Computed values

An Au dopant on a Si site in 3C-silicon carbide in F-43m, cubic (3C polytype, charge 0, spin 3/2, about Td symmetry, nucleus: Si with 4 C at 1.89 Å, 5.34 Å from the atom with the most spin, mean of 12 alike) was studied in DFT-HSE06, where its atomic spin population (Voronoi partitioning) equals 0.000 electrons.
C on a lattice site neighboring In on a lattice site in diamond cubic silicon in Fd-3m, cubic (charge 0, spin 1/2, about Cs symmetry, nucleus: Si with 3 Si at 2.32 to 2.34 Å and 1 In at 2.61 Å, with the most spin, mean of 2 alike) was studied in DFT-HSE06 (remark: the cell is far too small for this state), where its atomic spin population (Voronoi partitioning) equals 0.093 electrons, its PAW-sphere s spin population of the atom equals 0.003 electrons, its local p-channel spin population (PAW-sphere projection) equals 0.037 electrons and its d-orbital spin population in the atom's PAW sphere equals 0.002 electrons.
A N dopant on an O site neighboring a N dopant on an O site in HfSiO4 (hafnium silicate) in I4_1/amd, tetragonal (charge -1, spin 1/2, about C1 symmetry, nucleus: Hf with 2 N at 2.03 to 2.24 Å and 6 O at 2.15 to 2.36 Å, 2.24 Å from the atom with the most spin) was studied in DD-PBE0 on HSE06 geometries (remark: this charge is never the stable one), where its atomic spin population (Voronoi partitioning) equals -0.020 electrons.
Within DFT-HSE06, a Fe dopant on a Ga site neighboring a Be interstitial in wurtzite gallium nitride in P6_3mc, hexagonal (charge +2, spin 5/2, about Cs symmetry, nucleus: Fe with 4 N at 1.95 to 2.10 Å, part of the defect and with the most spin) is found to have an atomic spin population (Voronoi partitioning) of 4.144 electrons, a PAW-sphere s spin population of the atom of 0.019 electrons, a local p-channel spin population (PAW-sphere projection) of 0.084 electrons and a d-orbital spin population in the atom's PAW sphere of 3.946 electrons.
Hf on Ga's site in zinc-blende GaP in F-43m (charge -1, spin 1, about C3v symmetry, nucleus: Ga with 4 P at 2.34 to 2.37 Å, 3.88 Å from the atom with the most spin, mean of 3 alike) was studied in DD-PBE0 on HSE06 geometries, where its atomic spin population (Voronoi partitioning) equals 0.021 electrons.
Within PBEsol on HSE06 geometries, a Nb dopant on a Hf site neighboring a Sc dopant on a Hf site in monoclinic hafnium oxide in P2_1/c, monoclinic (charge +1, spin 1/2, about C1 symmetry, nucleus: Nb with 7 O at 1.88 to 2.28 Å, part of the defect, 4.27 Å from the atom with the most spin) is found to have an atomic spin population (Voronoi partitioning) of -0.002 electrons.
A La dopant on a Hf site neighboring the O vacancy in ordered Hf0.5Zr0.5O2 in Pc, monoclinic (polar orthorhombic phase, Hf and Zr in alternate (001) planes, charge +2, spin 1/2, on the O site with 2 Hf and 1 Zr at a mean 2.11 Å, about C1 symmetry, nucleus: Hf with 7 O at 2.01 to 2.24 Å, 2.2 Å from the atom with the most spin) was studied in r2SCAN on HSE06 geometries (remark: the defect's images may have set the spin's place), where its atomic spin population (Voronoi partitioning) equals -0.015 electrons.
A F dopant on an O site neighboring a Zn dopant on an Al site in alpha-alumina (charge +1, spin 1/2, about C1 symmetry, nucleus: F with 2 Al at 1.89 to 1.96 Å, part of the defect, 2.72 Å from the atom with the most spin) was studied in DFT-HSE06, where its atomic spin population (Voronoi partitioning) equals -0.002 electrons and its local p-channel spin population (PAW-sphere projection) equals -0.001 electrons.
A Sc dopant on an Al site neighboring the N self-interstitial in wurtzite aluminum nitride in P6_3mc, hexagonal (charge +1, spin 1, about Cs symmetry, nucleus: Sc with 6 N at 2.02 to 2.55 Å, part of the defect, 2.14 Å from the atom with the most spin) was studied in PBEsol on HSE06 geometries, where its atomic spin population (Voronoi partitioning) equals 0.078 electrons.
A vacancy of O next to a vacancy of O in ZrSiO4 in I41/amd (charge +1, spin 1/2, about C2v symmetry, nucleus: Si with 4 O at 1.63 to 1.65 Å, 5.47 Å from the atom with the most spin, mean of 2 alike) was studied in DFT-HSE06, where its atomic spin population (Voronoi partitioning) equals 0.003 electrons, its PAW-sphere s spin population of the atom equals 0.001 electrons, its local p-channel spin population (PAW-sphere projection) equals 0.001 electrons and its d-orbital spin population in the atom's PAW sphere equals 0.001 electrons.
An Y dopant on a Sn site in tetragonal rutile tin dioxide (charge 0, spin 1/2, about Cs symmetry, nucleus: Sn with 6 O at 2.06 to 2.08 Å, 4.74 Å from the atom with the most spin, mean of 2 alike) was studied in DFT-HSE06, where its atomic spin population (Voronoi partitioning) equals 0.000 electrons and its d-orbital spin population in the atom's PAW sphere equals 0.001 electrons.
Within PBEsol on HSE06 geometries, a Cl dopant on an O site neighboring a F dopant on an O site in monoclinic zirconia (charge +1, spin 1/2, on the O site with 3 Zr at a mean 2.09 Å and the O site with 3 Zr at a mean 2.09 Å, about C1 symmetry, nucleus: Zr with 5 O at 2.11 to 2.21 Å, 1 F at 2.30 Å and 1 Cl at 2.45 Å, with the most spin) is found to have an atomic spin population (Voronoi partitioning) of 0.343 electrons.
A Sn dopant on a Si site neighboring a Li interstitial in alpha-quartz silica (charge 0, spin 1/2, about C1 symmetry, nucleus: Si with 4 O at 1.59 to 1.62 Å, 3.22 Å from the atom with the most spin) was studied in PBEsol on HSE06 geometries, where its atomic spin population (Voronoi partitioning) equals 0.005 electrons.
Within PBEsol on HSE06 geometries, a Ga-vacancy complex in diamond-cubic germanium (at the measured lattice, charge 0, spin 1/2, about Cs symmetry, nucleus: Ge with 4 Ge at 2.45 to 2.46 Å, 4.15 Å from the atom with the most spin, mean of 2 alike) (remark: sensitive to the k-mesh) is found to have an atomic spin population (Voronoi partitioning) of 0.024 electrons.
A Ge dopant on an In site neighboring a Zn dopant on an In site in bixbyite indium oxide in Ia-3, cubic (charge +1, spin 1/2, on the In site with 6 O at a mean 2.18 Å and the In site with 6 O at a mean 2.19 Å, about C1 symmetry, nucleus: Ge with 6 O at 1.89 to 1.98 Å, part of the defect, 5.23 Å from the atom with the most spin) was studied in DFT-HSE06 (remark: a lower, rearranged state exists), where its atomic spin population (Voronoi partitioning) equals 0.000 electrons.
Within DD-PBE0 on HSE06 geometries, a Ni dopant on a Mg site in MgO (magnesium oxide) in Fm-3m, cubic (charge -1, spin 1/2, about D2h symmetry, nucleus: Ni with 6 O at 2.15 to 2.26 Å, part of the defect and with the most spin) is found to have an atomic spin population (Voronoi partitioning) of 0.956 electrons.
A Hg dopant on a Si site in zinc-blende Si0.5Ge0.5 (an ordered alloy, charge 0, spin 1, about C3v symmetry, nucleus: Ge with 4 Si at 2.40 to 2.41 Å, 3.83 Å from the atom with the most spin, mean of 6 alike) was studied in r2SCAN on HSE06 geometries (remark: the ground state is unsure), where its atomic spin population (Voronoi partitioning) equals 0.032 electrons.